Calculated properties

Calculations on CeScCdH7 (space group Pm) with r2SCAN+rVV10 yield a volumetric mass density of 4.96 g/cm^3, an energy relative to the most stable decomposition products of 138 meV per atom, an atomisation energy per atom of 3.00 eV per atom and an electronic DOS g(E_F) of 0.11 per eV per atom.